Simulation summary

compound  symmetry  case  functional  remark  result
non-defect O atom near the interface of a-InGa3Zn2O8 with an a-HfO2 overlayer  -  3.4 Å into the amorphous HfO2 from interface 1, total charge +1, reaction: O-H → H on another O, sought towards the channel's middle  r²SCAN + harmonic transition-state theory  one path at one site in one model; an end point may not be fully relaxed; may include a change elsewhere in the stack; the path dips below its end; only H's modes are counted; no tunnelling; not checked against measurements  k_H/k_D for the reverse reaction at 125 °C 1.5; k_H/k_D for the reverse reaction at 400 °C 1.4
gaseous RhBr2  -  name: rhodium dibromide  ωB97M-V//ωB97X-D3(BJ)  -  anion relaxation energy (E_relaxed − E_neutral geometry) -0.12 eV
gas-phase dissociative ionization e⁻ + SiBr(OMe)2 → SiBr(OMe) + OCH3⁺ (rearranged) + 2 e⁻  -  -  CCSD(T)//ωB97X-D3(BJ)  not checked against measurements  E_th (thermochemical, 0 K) 10.04 eV
OH-terminated amorphous SiO2 (4.1 OH nm⁻²)  -  reaction Ru(PhEt)(Et-chd) → Ru(PhEt)* + Et-chd (Ru(PhEt)(Et-chd) = (1-ethyl-1,4-cyclohexadiene)(ethylbenzene)ruthenium) at a full inhibitor layer of acetic acid (bound by AcOH + OH* → C2H3O2* + H2O; 3.4 per nm²), less one molecule per cell,, in-plane cell area 1.45 nm²  HSE06-D3(BJ)//r²SCAN+rVV10  not checked against measurements; one patch of a glass that a learned potential made; the separated products may be too high; the slab has a lower form  reaction energy from the separated reactants to the separated products 1.09 eV
4H-SiC  #186  silicon divacancy, h-site Si next to h-site Si, N↑ − N↓ equivalent to 6 μB with defect charge -2 and 5 μB with defect charge -3, not the ground-state form but a metastable one at charge -2  DD-r²SCAN  the same atoms are lower as another defect; the spin is unsure; the pair isn't bound at some charges; such values missed their lab check  E_rel (q = -2, from the q = -3 geometry) 0.28 eV; Huang–Rhys factor for lattice relaxation after the charge-state change -3 → -2, evaluated in charge state -2 4.6; effective mode energy in charge state -2, one-dimensional -2/-3 configuration coordinate 50 meV; E_rel (q = -3, from the q = -2 geometry) 0.28 eV; Huang–Rhys factor for lattice relaxation after the charge-state change -2 → -3, evaluated in charge state -3 4.6; effective mode energy in charge state -3, one-dimensional -2/-3 configuration coordinate 50 meV
ordered Hf0.5Zr0.5O2  #7  Ta dopant on a Hf site, atomically ordered alloy, global-minimum geometry for each charge state q  DD-r²SCAN  not checked against measurements  defect relaxation volume in charge state +1 at E_F = E_VBM -3.6 Å3; relaxation volume for q = +1, E_F at the CBM -1.4 Å3; slope of defect formation energy vs. (001) biaxial tensile strain, charge state +1, Fermi level at VBM 61 meV/%; dE_f/dε (uniaxial stress ∥ [100], tensile ε > 0, q = +1, E_F = E_VBM) -10 meV/%
ZrAl3  #221  Zr-on-Al antisite defect  r²SCAN + dilute-defect thermodynamics with r²SCAN vibrations  not checked against measurements  log10 of the equilibrium defect site fraction (per lattice site) at 400 °C, on-stoichiometry -7.0; log10 c_eq (per lattice site) at 400 °C, Al-rich by 0.2 at.% -11.2; log10 c_eq (per lattice site) at 400 °C, Zr-rich by 0.2 at.% -2.7
AlNi  #221  tensile loading in the [211] direction, uniaxial stress state  r2SCAN  -  interatomic distance for the most elongated Ni–Ni neighbor pair under 12.5% tensile strain 3.310 Å; interatomic distance for the most elongated Ni–Ni neighbor pair under 15% tensile strain 3.393 Å; interatomic distance for the most elongated Ni–Ni neighbor pair under 17.5% tensile strain 3.470 Å; interatomic distance for the most elongated Ni–Ni neighbor pair under 18.1% tensile strain 3.493 Å; interatomic distance for the most elongated Ni–Ni neighbor pair under 18.8% tensile strain 3.515 Å; interatomic distance for the most elongated Ni–Ni neighbor pair under 20% tensile strain 3.550 Å